Simulation summary

Compound, Symmetry, System, Method, Remark, Result
initially clean wurtzite ZnO(10-10) surface after adsorption of 3.0 HCl molecules per nm², -, 1.34 nm² cell, HSE06//r2SCAN+rVV10, -, VBM of the upper half of the slab vs. vacuum -7.64 eV; local LUMO energy in the slab's upper half (vacuum level as zero) -4.63 eV
ordered Hf₀.₅Zr₀.₅O₂, No. 7, "complex formed by a Si atom occupying a Hf lattice site and a Si atom occupying a Hf lattice site, polar orthorhombic phase, Hf and Zr in alternate (001) planes, charge +1, spin 1/2, about C1 symmetry", PBEsol on HSE06 geometries, "a lower, rearranged state exists", total net spin on hafnium atoms 0.00 electrons; total net spin on oxygen atoms 1.02 electrons; total net spin on silicon atoms -0.01 electrons; total net spin on zirconium atoms -0.01 electrons
the reaction Sc(acac)3* → Sc(acac)2* + acac* on Al/Sc-terminated Al3Sc(111) precovered with 3.4 C2H5 per nm², -, "2.03 nm² cell, acac: acetylacetonate", harmonic transition-state theory on optB88-vdW//rev-vdW-DF2, "the same calculation in rev-vdW-DF2 missed its lab check on clean surfaces' barriers; the layer rearranges into a higher form than its reference, and a lower one may exist; DFT didn't follow the whole path; may be too fast, as any rise to the separated fragments isn't counted", decadic logarithm of the forward rate coefficient in s⁻¹ at 200 °C 4.5; decadic logarithm of the forward rate coefficient in s⁻¹ at 300 °C 6.1; decadic logarithm of the forward rate coefficient in s⁻¹ at 400 °C 7.2
2H-molybdenum diselenide, No. 194, "Cd atom occupying a Mo lattice site, with the pure elements as reservoirs", rev-vdW-DF2 with HSE06 band edges, not checked against measurements, midgap formation energy 4.43 eV; stable charge state q at midgap E_F -1 e
adsorbate-free Ru(0001) surface, -, "ordered monolayer of the carboxylic acid C7HF5O2 (R-COOH → RCOO* + ½ H2, R = pentafluorophenyl), 3.17 molecules per nm², 2 per cell", optB88-vdW on rev-vdW-DF2 geometries, not checked against measurements, "per-molecule reaction energy ΔE_r (from the uncoated surface and gaseous reactant, ΔE_r < 0 favorable) -2.03 eV"
"monoclinic Hf₀.₅Zr₀.₅O₂, space group P21/c, doped with sodium (6.25% of cation sites) and containing 4.69% compensating oxygen vacancies", -, "stress-free, one quasi-random Hf15Zr15Na2O61 cell", r2SCAN+rVV10, not checked against measurements, energy referenced to the polar Pca21 structure -39.7 meV per formula unit
O_i near the SiO₂/Si-strained Si₀.₅Ge₀.₅(001) interface, -, "0.9 Å into the Si0.5Ge0.5 from interface 2, bonded to 1 Ge + 1 Si at charge 0, bonded to 2 Si at charge -2", DFT-HSE06, one site in one model; its rebonding leaves an atom further out short of a bond; its depth differs with its charge; this method missed its lab check, effective Hubbard correlation energy U of the defect at charge -1 -0.78 eV
Pb on N's site in free-standing monolayer h-BN, -, -, r2SCAN+rVV10, such values missed their lab check, (2+/+) CTL above the VBM -1.70 eV; ε(+2/+1) − E_vac -7.74 eV; (+/0) CTL above the VBM 1.06 eV; ε(+1/0) − E_vac -4.98 eV; (0/-) CTL above the VBM 3.48 eV; ε(0/-1) − E_vac -2.56 eV
"bare α-quartz SiO2(0001), closed by siloxane bridges", -, "etch step (*O)3SiF + HF(g) → (*O)2SiF2 + *OH (HF breaking the Si-O back bond; once the site has reacted with 1 HF), 1.44 nm² cell", r2SCAN+rVV10, -, Si-F distance at the transition state (a bond that the reaction forms) 1.87 Å; O-H distance at the transition state (a bond that the reaction forms) 1.14 Å; scissile F–H bond length in the transition structure 1.23 angstrom; scissile Si–O bond length in the transition structure 1.73 angstrom; lower limit for the imaginary reaction-coordinate frequency of the activated complex 764 cm^-1
the aqueous cleavage of the Ge-O bond of Ge(OH)3-OSiH3 (a cluster model of SiGe's oxide) by acid hydrolysis with H3O⁺, -, "no further explicit waters, etchant at 1 mol/L, associative path", r2SCAN-D4/SMD//B3LYP-D4, this method missed its lab check; the change with temperature is unreliable; with so few waters the barrier may be far off, decadic logarithm of the Eyring–Polanyi rate per bond in s⁻¹ at 80 °C with etchant at 1 mol dm⁻³ 3.9; decadic logarithm of the Eyring–Polanyi rate per bond in s⁻¹ at 160 °C with etchant at 1 mol dm⁻³ 4.3
MgO, Fm-3m, "interstitial Zn, in the lowest form on its migration path", DFT-HSE06, not checked against measurements, Ω_rel at q = 0 30.3 Å^3
the aqueous cleavage of the Si-O bond of Si(OH)3-OCH3 (a cluster model of deposited SiO2) by H3PO4, -, "3 further explicit waters, etchant at 1 mol/L, associative path", PBE0-D3(BJ)/SMD//B3LYP-D4, "this method missed its lab check; in ωB97M-V/SMD it lies below a neighboring minimum, so is no barrier from that side", "activation free energy from the separated reactants to the first transition state (Si–O bond formation) at 25 °C 49.1 kJ mol⁻¹; G(TS3, Si-O breaking) − ΣG(isolated reactants) at 25 °C 46.9 kJ mol⁻¹"
Al_Si at the NiSi₂(111)/3C-SiC(111) coincidence interface with Si termination on both sides, -, "substituting on the most open Si site, one solute atom per 1.13 nm², matched at 9:13 surface cells, rotated by 13.9°, SiC strained by 2.9% and 2.9%", DFT-r2SCAN, "not checked against measurements; an idealized interface, with no sites tried inside the SiC", ΔE_seg from a substitutional site in bulk NiSi₂ (negative = attractive) 1.11 eV
amorphous InGaO_x (In/Ga = 2/1), -, "O atom (of a hydroxyl; neighbours Ga at 1.95 Å (which has 4 O), In at 2.33 Å (6 O), In at 2.34 Å (6 O); H at 0.978 Å; 0.98 Å from the defect) at an O vacancy holding two H (charge +2; as one H on metal and a hydroxyl; the missing O was bonded to 4 In; nearest metals In at 2.1 Å, In at 2.2 Å, In at 2.5 Å, In at 2.6 Å and Ga at 3.6 Å)", DFT-r2SCAN, "not checked against measurements; a learned potential made the glass; without the cell's charged background, about 0.2 eV higher per unit of positive charge; with the core hole its sign may differ", "ΔE_B(O 1s, initial state) with respect to the pristine-film O average 1.15 eV; initial-state ΔBE(O 1s) vs. the same atom without the defect 1.69 eV"
polar orthorhombic (Pca21) HfO2 with Sc on 6.25% of the cation sites and Mo on 3.12% of the cation sites, -, "stress-free, one quasi-random Hf29Sc2MoO64 cell, single domain, axis 1 the long one and 3 along the polarization as counted from fluorite", r2SCAN+rVV10, not checked against measurements, "d33 -2.1 pm/V; d31 -3.9 pm/V; d32 -2.0 pm/V; d15 -3.2 pm/V; d24 7.0 pm/V; effective piezoelectric coefficient d33,f of a clamped film along c -3.77 pm/V"
"reactant-side complex (gas-phase protolysis, AlH(CH₃)₂ + CH₃SH → AlH(CH₃S)(CH₃) + CH₄)", -, singlet, ωB97X-D3(BJ), -, Al-C internuclear distance for the bond broken in going from reactants to products 1.97 angstrom; MBO of the Al–C bond that breaks in the reaction 1.04; H-S internuclear distance for the bond broken in going from reactants to products 1.34 angstrom; MBO of the H–S bond that breaks in the reaction 0.95; r(Al–S) for the bond made in the reaction 2.50 angstrom; bond order (Mayer) of the Al–S bond formed on going from reactants to products 0.44
β-phase Si₃N₄(0001) at coverages of 6.0 OH nm⁻² and 6.0 NH nm⁻², -, "reaction O-H* + InMe3 → O-InMe2* + CH4 (first ligand exchange), 1.50 nm² cell", HSE06-D3(BJ)//r2SCAN+rVV10 with a CCSD(T) cluster correction, r2SCAN+rVV10 missed its lab check on barriers, energy barrier relative to the adsorbed reactants 0.80 eV; E(TS) − E(separated reactants) -0.09 eV; transition-state energy relative to the adsorbed products 1.71 eV; effective barrier with desorption included (largest climb from any state to a later one along the reaction path) 0.80 eV
"F-covered Ag(100) at a coverage of 24.1 F atoms/nm², starting from the clean surface", -, "reaction F(g) → F(surface), 1.33 nm² cell", r2SCAN+rVV10, "this method missed its lab check; a rebuilt layer, which a real surface needn't reach", "avg. reaction energy, zero to current coverage -3.50 eV"
gas-phase dissociation SeCl(SMe)⁺ → SeCl + SMe⁺ (rearranged), -, -, ωB97M-V//ωB97X-D3(BJ), not checked against measurements, energy of dissociation at 0 K 1.65 eV
amorphous InGaZnO₄ quenched at 3 K/ps, -, "Ga atom (bonded to 4 O; 3.83 Å from the defect) at an O vacancy holding one H (charge -1; as H on metal; the missing O was bonded to 2 In and 1 Zn; nearest metals In at 1.8 Å, In at 1.9 Å, Zn at 2.2 Å, Ga at 3.3 Å and Zn at 3.5 Å)", DFT-r2SCAN, "such values missed their lab check; a learned potential made the glass; it may ionize in a larger cell; metals trap two of the electrons, and in HSE06 such forms are almost never as stable as charge +1", ⁷¹Ga quadrupole coupling C_Q (eQV_zz/h) -26.1 MHz; η (EFG) 0.76
Fe_Zr in free-standing monolayer 1T-ZrS₂, -, -, DFT-HSE06, such values missed their lab check, (-/2-) CTL above the VBM 1.80 eV; (-/2-) CTL below the CBM 0.26 eV; ε(-1/-2) − E_vac -5.31 eV; (+/-) CTL above the VBM 0.61 eV; (+/-) CTL below the CBM 1.45 eV; ε(+1/-1) − E_vac -6.50 eV
"HF/ZrSi₂(021) (c < a < b setting, Si-terminated)", -, -, optB88-vdW//rev-vdW-DF2, the same calculation in rev-vdW-DF2 missed its lab check on binding energies, "ΔG_ads (harmonic approximation, 200 °C, 10 Pa) 0.55 eV; ΔG_ads (harmonic approximation, 300 °C, 10 Pa) 0.77 eV; ΔG_ads (harmonic approximation, 400 °C, 10 Pa) 0.98 eV"
α-Ga2O3, R-3c, "interstitial Fe, charge +2, 4 unpaired electrons", r2SCAN + T-matrix, not checked against measurements; the defect's scattering is probably a little low; a charged defect's resonance can depend on the cell's size; leaves out scattering by the defect's spin or reorientation, "first (lowest) phonon-scattering resonance frequency, from phase shifts, whether sharp or broad 2.7 THz"
bare Pd(111), -, "C atom (in C5MoO5; bonded to O, and to 3 Pd of the surface) of reacted Mo(CO)6 (split into C5MoO5 (on Pd) and CO (on Pd)), coverage 0.95 per nm²", r2SCAN on r2SCAN+rVV10 geometries, other products may be lower, "C Bader charge (ground state) 0.78 e; final-state partial charge on C from Bader analysis, including the charge of the core hole 0.03 e; adsorbate Bader electron gain in the core-hole state (overstates charge transfer) 1.23"